Computed values

bare wz-ZnO(10-10), etch step (*Br)2(*O)2(*OH)Zn → the surface without it + ZnBr2(g) (ZnBr2 leaving; once the site has reacted with 2 HBr), 1.34 nm² cell
functional: r²SCAN+rVV10
remark: it's only for a move to another site; the saddle may be that of another motion
zero-point correction to the activation barrier: -0.01 eV

clean InN(0001)-2×2 with In adatoms, reaction B(C2H5)3(g) → B(C2H5)2* + C2H5* (dissociative adsorption; B(C2H5)2 goes to the In adatom and C2H5 to the In rest atom) at an adatom and the nearest rest atom (bare In and bare In), 1.30 nm² cell
functional: rev-vdW-DF2//r²SCAN+rVV10
remark: r2SCAN+rVV10 missed its lab check on barriers; its electronic state is in doubt; the path was followed in a higher electronic state
transition-state energy (relative to the separated reactants): 0.59 eV

aqueous peracetic acid–HF oxidation of the Si–Si bond of Si(SiH3)3–SiH3 as a molecular model of silicon, 3 further explicit waters, etchant at 1 mol/L, its parts already together, multistep oxidation
functional: ωB97M-V/C-PCM//B3LYP-D4
remark: this method missed its lab check; the change with temperature is unreliable
log10 of the Eyring rate per bond in s⁻¹ (80 °C, 1 mol/L of preassociated etchant): -7.6

Ti (titanium) in P6_3/mmc, Cu substituting for Ti at the unstable stacking fault for 1/3[-12-10] slip on (10-10)
functional: r²SCAN
remark: this method probably overstates the magnetism
magnetic moment of Cu (on the site nearest the fault plane): 0.05 μB
magnetic moment of Cu (far from the fault): 0.00 μB

α-cristobalite SiO2(101) surface with 4.9 single silanol groups per nm², gain peak (mostly the symmetric C-H stretch of CH2 bonded to C and O) in the infrared difference spectrum (after less before, reacting groups only, field normal to the surface, 20 cm-1 line width) of the step O-H* + SiMe3(OEt) → O-SiMe2(OEt)* + CH4, 1.6 nm² cell
functional: r²SCAN+rVV10
remark: not checked against measurements; the product may have lower forms
infrared intensity gained (per cell, as that of one line of the same height): 31 km/mol

reaction AlH2(N(CH3)3)* → AlH2* + N(CH3)3* on Al/Cu-terminated θ-CuAl2(101)
functional: rev-vdW-DF2
remark: this method missed its lab check
activation barrier from the adsorbed reactant: 0.73 eV

gas-phase reaction RhCl3F3 + HCl → RhCl4F2 + HF
functional: ωB97M-V//ωB97X-D3(BJ)
remark: this method missed its lab check on activation energies; a ground state's spin is unsure; a species has a lower, rearranged form
activation enthalpy at 298 K (from separated reactants, quartet path): -30.5 kJ/mol

AlAs (aluminium arsenide) in F-43m, in shear on (001) along [110], other stresses relaxed
functional: HSE06 on r²SCAN geometries
remark: on a coarse k-mesh that may miss the band edges
band gap (at r2SCAN's highest stress): 0.07 eV

S at the [1-100](11-22) STGB in hcp Ru (tilt axis [1-100], boundary plane (11-22)), one solute atom per 0.95 nm²
functional: r²SCAN
remark: not checked against measurements; the host has moments that may be an artifact
free-surface segregation energy from a substitutional site in bulk Ru (negative if bound) (solute left where the cleavage finds it): -4.21 eV

aqueous equilibrium [Hg(C2H3O2)(H2O)3]⁺ + C2H3O2⁻ + H2O ⇌ [Hg(C2H3O2)2(H2O)4], ligand, in any protonation state: acetate
functional: ωB97M-V/SMD//B3LYP-D4 with 12 explicit outer waters
remark: this method missed its lab check; the method's mean absolute error on like measurements is 2.5 log units; a structure keeps a stray imaginary mode
log10 of the binding constant at 25 °C: 3.6
standard Gibbs energy of reaction at 25 °C: -20.7 kJ/mol

4H-SiC in P63mc, As on Si's site next to Mg on Si's site, in its lowest form at each charge
functional: HSE06
remark: its two charges lie on unlike sites or axes; not checked against measurements
transition level above the valence band top at a hydrostatic volume change of -1.5% (+1/0): 0.415 eV
transition level above the valence band top at a hydrostatic volume change of +1.5% (+1/0): 0.416 eV
transition level above the valence band top at -2% biaxial strain in the (001) plane (+1/0): 0.415 eV
transition level above the valence band top at +2% biaxial strain in the (001) plane (+1/0): 0.261 eV
transition level above the valence band top at -1% strain under uniaxial stress along [100] in the most favourable orientation (+1/0): 0.339 eV
transition level above the valence band top at +1% strain under uniaxial stress along [100] in the most favourable orientation (+1/0): 0.342 eV

GaAlSb2 in P-4m2, Cd on Al's site, an ordered alloy
functional: r²SCAN+rVV10 with HSE06 band edges
remark: this method missed its lab check
highest stable charge: 0.00 e
lowest stable charge: -1 e

Pd2Si (dipalladium silicide) in P-62m, La_Si center, the lowest of the inequivalent sites, rich limits set by the pure elements or spontaneous vacancies, ignoring other compounds
functional: PBEsol on r²SCAN geometries
remark: not checked against measurements
solution energy (Pd-rich, La from bulk La): -1.01 eV
solution energy (Si-rich, La from bulk La): 1.28 eV

the aqueous cleavage of the Si-N bond of SiF3-N(SiH3)2 (a cluster model of silicon nitride) by acid hydrolysis with H3O⁺, 1 further explicit water, etchant at 1 mol/L, associative path
functional: ωB97M-V/SMD//B3LYP-D4
remark: this method missed its lab check; with so few waters the separated reactants lie too high, so the etchant seems too reactive
Gibbs energy of the reactant complex relative to the separated reactants (25 °C): 32.2 kJ/mol
Gibbs energy of the first transition state relative to the separated reactants (Si-O forms, 25 °C): 83.2 kJ/mol
Gibbs energy of the first intermediate relative to the separated reactants (adduct, 25 °C): 74.7 kJ/mol
Gibbs energy of the second transition state relative to the separated reactants (H transfer, 25 °C): 86.5 kJ/mol
Gibbs energy of the second intermediate relative to the separated reactants (adduct, 25 °C): 38.4 kJ/mol
Gibbs energy of the third transition state relative to the separated reactants (Si-N breaks and H transfer, 25 °C): 55.7 kJ/mol

N3 Nb4 in I4/mmm, bound B–vacancy pair, with the vacancy on the Nb site,, the lowest of the inequivalent Nb sites
functional: r²SCAN+rVV10 on rescaled r²SCAN geometries
remark: not checked against measurements; a site further from the vacancy may bind it more
log10 of the vacancies per host atom needed to trap half of the B (100 °C): -2.8
log10 of the vacancies per host atom needed to trap half of the B (400 °C): -2.0
log10 of the vacancies per host atom needed to trap half of the B (800 °C): -1.6

NH2/NH-terminated β-Si3N4(0001) (6.0 NH2/nm², 6.0 NH/nm²), etch step (*N)2(*NH)SiF + HF(g) → (*N)2SiF2···*NH2 (HF adding across the Si-N back bond (to *NH); biaxially strained by -2%), 1.44 nm² cell
functional: transition-state theory on RPBE//r²SCAN+rVV10
remark: r2SCAN+rVV10 missed its lab check on barriers; a lower path may exist
log10 of the rate constant of crossing the barrier in s⁻¹ (from the adsorbed state, 25 °C): -17.1
log10 of the rate constant of crossing the barrier in s⁻¹ (from the adsorbed state, 250 °C): -4.3
log10 of the rate constant of crossing the barrier in s⁻¹ (from the adsorbed state, 600 °C): 2.4